Calculated properties

* InFeRh₄Al₂ (#123): DFT (r2SCAN) (remark: not the ground state) elastic constant C13 166.5 GPa, elastic constant C33 267.8 GPa, elastic constant C44 105.4 GPa, largest spin moment on one atom 3.483 μB, Poisson's ratio (Hill average) 0.324, longitudinal speed of sound in a polycrystal 5.755 km/s
* Co₄NiCu (#174): DFT (r2SCAN) elastic constant C13 116.5 GPa, elastic constant C33 394.9 GPa, elastic constant C44 79.29 GPa, largest spin moment on one atom 1.967 μB, orbital moment of the most magnetic element 0.080 μB, Poisson's ratio (Hill average) 0.347
* Al3InS4F4 (P3m1): rVV10 elastic constant C13 26.25 GPa, elastic constant C33 32.58 GPa, elastic constant C44 11.95 GPa, Poisson's ratio (Hill average) 0.309
* VGe₂ (#139): DFT (r2SCAN) elastic constant C13 74.81 GPa, elastic constant C33 294.5 GPa, elastic constant C44 151.0 GPa, Poisson's ratio (Hill average) 0.187, longitudinal speed of sound in a polycrystal 6.293 km/s, transverse speed of sound in a polycrystal 3.906 km/s
* LaZnSi (#187): DFT (r2SCAN) elastic constant C13 41.15 GPa, elastic constant C33 126.4 GPa, elastic constant C44 61.22 GPa, Poisson's ratio (Hill average) 0.193, longitudinal speed of sound in a polycrystal 5.320 km/s, transverse speed of sound in a polycrystal 3.283 km/s
* CaPbTeO₆ (#149), cell parameters taken from SrPbTeO₆: DFT (r2SCAN) elastic constant C13 22.88 GPa, elastic constant C33 72.14 GPa, elastic constant C44 23.83 GPa, Poisson's ratio (Hill average) 0.276, longitudinal speed of sound in a polycrystal 4.449 km/s, transverse speed of sound in a polycrystal 2.474 km/s
* Mg₂CdZn₂O₅ (#119): DFT (PBEsol) elastic constant C13 115.2 GPa, elastic constant C33 145.7 GPa, elastic constant C44 53.54 GPa, Poisson's ratio (Hill average) 0.373, longitudinal speed of sound in a polycrystal 5.961 km/s, transverse speed of sound in a polycrystal 2.682 km/s
* Mn₂Pd₄InBi (#166): DFT (PBEsol) elastic constant C13 100.6 GPa, elastic constant C33 182.7 GPa, elastic constant C44 22.40 GPa, largest spin moment on one atom 4.022 μB, Poisson's ratio (Hill average) 0.427, longitudinal speed of sound in a polycrystal 3.864 km/s
* BaIn₂O₄ (#139), cell parameters taken from SrIn₂O₄: rev-vdW-DF2 elastic constant C13 113.0 GPa, elastic constant C33 300.9 GPa, elastic constant C44 30.80 GPa, Poisson's ratio (Hill average) 0.350
* V₅ReFe₄ (#123): DFT (r2SCAN) (remark: doubtful) elastic constant C13 69.12 GPa, elastic constant C33 273.5 GPa, elastic constant C44 99.03 GPa, largest spin moment on one atom 2.583 μB, Poisson's ratio (Hill average) 0.211, longitudinal speed of sound in a polycrystal 5.698 km/s
* Ni₃FePt₄ (#123): DFT (PBEsol) elastic constant C13 190.7 GPa, elastic constant C33 319.6 GPa, elastic constant C44 131.9 GPa, largest spin moment on one atom 2.902 μB, Poisson's ratio (Hill average) 0.310, longitudinal speed of sound in a polycrystal 4.881 km/s
* Cs2MgSnS4 (I-42m): DFT (PBEsol) elastic constant C13 7.20 GPa, elastic constant C33 92.95 GPa, elastic constant C44 9.52 GPa, Poisson's ratio (Hill average) 0.276, longitudinal speed of sound in a polycrystal 3.247 km/s, transverse speed of sound in a polycrystal 1.805 km/s
* MnGeN₂ (#194): DFT (r2SCAN) elastic constant C13 112.5 GPa, elastic constant C33 594.5 GPa, elastic constant C44 122.6 GPa, largest spin moment on one atom 2.708 μB, Poisson's ratio (Hill average) 0.240, longitudinal speed of sound in a polycrystal 7.658 km/s [lab value: MnGeN2 (phase not stated): ordered moment 4.8 μB (for Mn, 4.2 K)]
* InAl₄N₄As (#82): DFT (r2SCAN) elastic constant C13 122.5 GPa, elastic constant C33 242.6 GPa, elastic constant C44 125.0 GPa, Poisson's ratio (Hill average) 0.268, Vickers hardness (empirical estimate) 12.94 GPa, longitudinal speed of sound in a polycrystal 7.815 km/s
* CTi₂ (#164): DFT (r2SCAN) elastic constant C13 44.42 GPa, elastic constant C33 275.1 GPa, elastic constant C44 19.42 GPa, Poisson's ratio (Hill average) 0.323
* Ti2SiCrC4 (P3m1), on the lattice of Ti2SiMoC4: DFT (PBEsol) elastic constant C13 92.35 GPa, elastic constant C33 272.9 GPa, elastic constant C44 37.19 GPa, largest spin moment on one atom 1.534 μB, Poisson's ratio (Hill average) 0.328, longitudinal speed of sound in a polycrystal 7.888 km/s
* La₆O₆SeS₂ (#162): DFT (r2SCAN) elastic constant C13 69.75 GPa, elastic constant C33 165.6 GPa, elastic constant C44 62.10 GPa, Poisson's ratio (Hill average) 0.283, longitudinal speed of sound in a polycrystal 5.398 km/s, transverse speed of sound in a polycrystal 2.971 km/s
* MnSiN₂ (#194): DFT (r2SCAN) (remark: not the ground state) elastic constant C13 137.8 GPa, elastic constant C33 752.6 GPa, elastic constant C44 159.4 GPa, largest spin moment on one atom 2.731 μB, Poisson's ratio (Hill average) 0.217, longitudinal speed of sound in a polycrystal 9.598 km/s
* In₂Al₃AsP₄ (#160): DFT (PBEsol) elastic constant C13 41.77 GPa, elastic constant C33 144.8 GPa, elastic constant C44 32.82 GPa, Poisson's ratio (Hill average) 0.284, Vickers hardness (empirical estimate) 5.703 GPa, longitudinal speed of sound in a polycrystal 5.811 km/s
* MgCdZn₄S₆ (#156): DFT (PBEsol) elastic constant C13 46.13 GPa, elastic constant C33 131.3 GPa, elastic constant C44 21.02 GPa, Poisson's ratio (Hill average) 0.335, longitudinal speed of sound in a polycrystal 5.152 km/s, transverse speed of sound in a polycrystal 2.564 km/s
* IrPd2 (I4/mmm), on the lattice of CoPd2: DFT (r2SCAN) elastic constant C13 277.9 GPa, elastic constant C33 420.6 GPa, elastic constant C44 153.6 GPa, Poisson's ratio (Hill average) 0.341, longitudinal speed of sound in a polycrystal 5.475 km/s, transverse speed of sound in a polycrystal 2.691 km/s
* YFe₂NiGa₄ (#166): DFT (r2SCAN) elastic constant C13 62.39 GPa, elastic constant C33 136.1 GPa, elastic constant C44 45.12 GPa, largest spin moment on one atom 2.599 μB, Poisson's ratio (Hill average) 0.324, longitudinal speed of sound in a polycrystal 4.739 km/s
* UCoGa (#189): DFT (r2SCAN) (remark: doubtful) elastic constant C13 100.6 GPa, elastic constant C33 212.5 GPa, elastic constant C44 74.83 GPa, largest spin moment on one atom 1.827 μB, Poisson's ratio (Hill average) 0.313, longitudinal speed of sound in a polycrystal 3.972 km/s
* BeCd₃S₄ (#121): DFT (r2SCAN) elastic constant C13 58.79 GPa, elastic constant C33 86.55 GPa, elastic constant C44 33.59 GPa, Poisson's ratio (Hill average) 0.341, longitudinal speed of sound in a polycrystal 4.774 km/s, transverse speed of sound in a polycrystal 2.346 km/s
* MgSnCl₆ (#148): DFT (r2SCAN) elastic constant C13 21.43 GPa, elastic constant C33 69.39 GPa, elastic constant C44 25.98 GPa, longitudinal speed of sound in a polycrystal 4.311 km/s, transverse speed of sound in a polycrystal 2.603 km/s, elastic Debye temperature 298.5 K
* AlB2-type WB₂: DFT (PBEsol) elastic constant C13 273.1 GPa, elastic constant C33 418.9 GPa, elastic constant C44 154.5 GPa, Poisson's ratio (Hill average) 0.293, longitudinal speed of sound in a polycrystal 6.542 km/s, transverse speed of sound in a polycrystal 3.542 km/s
* Y₂CoPt (#123): hybrid DFT (HSE06) elastic constant C13 52.05 GPa, elastic constant C33 157.9 GPa, elastic constant C44 40.91 GPa, largest spin moment on one atom 1.661 μB, Poisson's ratio (Hill average) 0.281, longitudinal speed of sound in a polycrystal 4.176 km/s
* Ca₂CdO₃ (#164): DFT (r2SCAN) elastic constant C13 79.64 GPa, elastic constant C33 209.0 GPa, elastic constant C44 62.46 GPa, Poisson's ratio (Hill average) 0.277, longitudinal speed of sound in a polycrystal 6.626 km/s, transverse speed of sound in a polycrystal 3.683 km/s
* gamma-TiAl (P4/mmm): DFT (PBEsol) elastic constant C13 91.16 GPa, elastic constant C33 175.8 GPa, elastic constant C44 120.0 GPa, Poisson's ratio (Hill average) 0.254, longitudinal speed of sound in a polycrystal 7.389 km/s, transverse speed of sound in a polycrystal 4.244 km/s [lab value: TiAl (γ, P4/mmm): Poisson's ratio 0.238]
* ZrTa₂Fe₃ (#123): DFT (r2SCAN) elastic constant C13 107.4 GPa, elastic constant C33 284.9 GPa, elastic constant C44 64.86 GPa, largest spin moment on one atom 1.477 μB, Poisson's ratio (Hill average) 0.305, longitudinal speed of sound in a polycrystal 4.871 km/s
* AgCrRh₂ (#123): DFT (PBEsol) elastic constant C13 161.1 GPa, elastic constant C33 285.7 GPa, elastic constant C44 96.06 GPa, Poisson's ratio (Hill average) 0.324, longitudinal speed of sound in a polycrystal 5.463 km/s, transverse speed of sound in a polycrystal 2.788 km/s
* MgZnSe₂ (#156): PBEsol+D3 elastic constant C13 47.82 GPa, elastic constant C33 99.81 GPa, elastic constant C44 12.27 GPa, Poisson's ratio (Hill average) 0.391, longitudinal speed of sound in a polycrystal 4.375 km/s, transverse speed of sound in a polycrystal 1.853 km/s